First-principles data

crystal; symmetry; system; functional; remark; result; observed
copper gallium aluminum oxide (Cu2GaAlO4); P-3m1; under biaxial strain of +1% in the (0001) plane; PBEsol; -; "strain energy per atom 1.757 meV per atom; mean in-plane normal stress in the tension-positive convention 2.980 GPa"; -
cadmium zinc oxide (CdZnO2); P3m1; -; PET-OMat-S+D3(BJ) (machine-learned potential); -; mean atomic volume 14.3 Å3/atom; -
Sb4S3Te3; C2/m; under biaxial strain of +1% in the (001) plane; PBE+D3(BJ); -; calculated E_g 0.00 eV; -
barium bismuth selenide (Ba2Bi2Se5); P-3m1; -; PET-OMat-S (machine-learned potential); doubtful: it includes the strain energy of another functional's geometry; ΔH_f -1.06 eV per atom; -
yttrium tantalate; Cmc21; at p = 10 GPa; HSE06@PBE; -; calculated E_g 5.54 eV; YTaO4 (phase not stated): optical gap 5.1 eV (undoped, absorption and luminescence spectra)
chromium zinc tin carbide (Cr4ZnSnC2); P-6m2; using the Cr4ZnGeC2 cell parameters; LDA; -; "electronic DOS in a window of about ±0.2 eV centered on the Fermi energy 0.914 states/eV per atom; maximum local spin moment 0.001 μ_B"; -
GaAlAsSb; P3m1; shear strain of +3.6% between the [1-100] and [0001] directions; LAK; -; "strain energy per atom 3.575 meV per atom; tangential stress 1.124 GPa"; -
tin silicide (SnSi11); P-4m2; -; PET-OMat-S (machine-learned potential); -; ΔH_f 0.05 eV per atom; -
tellurium; Pm-3m; (001) in-plane biaxial strain of +2%, no out-of-plane cell relaxation; rSCAN; -; "electronic DOS in a window of about ±0.2 eV centered on the Fermi energy 0.570 states/eV per atom; average Fermi velocity 15.38 10⁵ m/s; mean in-plane normal stress in the tension-positive convention 2.299 GPa"; -
nickel phosphorus trisulfide; C2/m; under biaxial strain of -0.5% in the (001) plane; r2SCAN+rVV10; doubtful; electron effective mass 1.75 m0; -
tungsten triselenide; P4/ncc; -; PET-MAD-S 1.6 (machine-learned potential); without LO-TO splitting; highest Γ-point phonon frequency 343 1/cm; -
Mn-Fe-Ni compound MnFe3Ni4; P2/m; under biaxial strain of +1.5% in the (001) plane; LDA (VWN); -; "electronic DOS in a window of about ±0.2 eV centered on the Fermi energy 1.031 states/eV per atom; spin polarization near the Fermi level 14.12 %; maximum local spin moment 2.482 μ_B"; -
GaBPAs; P3m1; under biaxial strain of -2.4% in the (0001) plane; LDA; -; mean atomic volume 15.8 Å3/atom; -
GeSSe; Cc; uniaxially strained by -2% along [001]; HSE06; -; calculated E_g 2.89 eV; -
hafnium silicate; F-43m; uniaxially strained by -1.2% along [111]; r2SCAN+SOC; -; "strain energy per atom 0.855 meV per atom; uniaxial stress (tension positive) -0.973 GPa"; -
TiSn3S8; R-3m; -1% uniaxial strain along [1-100]; r2SCAN; -; "strain energy per atom 0.559 meV per atom; uniaxial stress (tension positive) -0.712 GPa"; -